First-principles data

## Mg2CdSnS4 in R3m
PET-MAD-S 1.6 (machine-learned potential) results
elastic constant C44: 38.54 GPa
Poisson's ratio (Hill average): 0.276
longitudinal speed of sound in a polycrystal: 5.401 km/s
transverse speed of sound in a polycrystal: 3.006 km/s
elastic Debye temperature: 367.1 K

## MgHg3Se3Te in P3m1
AM05 results
elastic constant C44: 10.88 GPa
Poisson's ratio (Hill average): 0.374
longitudinal speed of sound in a polycrystal: 3.064 km/s
transverse speed of sound in a polycrystal: 1.373 km/s
elastic Debye temperature: 147.8 K